Computed values

* Ga3NO3 [P63/m, no. 176], -0.5% biaxial strain in the (0001) plane: PBEsol (remark: doubtful: the gap is so narrow that the bands may be crossed or inverted) calculated energy gap 0.10 eV
* hexagonal GeSb4Te7 [P-3m1, no. 164]: PBE0 (remark: doubtful: the step to a band edge, which was taken from another method's bands, may not hold here) calculated energy gap 0.82 eV; vs measured: GeSb4Te7 (amorphous): optical gap 0.5 eV (film, optical transmission)
* InP [P4/nmm]: vdW-DF-cx calculated energy gap 0.00 eV; vs measured: InP (phase not stated): band gap 1.34 eV (direct, optical)
* Ge2N4Si [Cc, no. 9], -2% uniaxial strain along [010]: HSE06 calculated energy gap 4.29 eV
* Zn3InAlO6 [R3m]: PBEsol calculated energy gap 1.29 eV
* O2SnZn [Pmm2, no. 25]: rev-vdW-DF2 calculated energy gap 1.25 eV
* BGaNSb [R3m, no. 160]: LDA calculated energy gap 0.00 eV
* Pb3Si5 [Amm2, no. 38], +3.6% shear strain between [001] and [010]: AM05 calculated energy gap 0.00 eV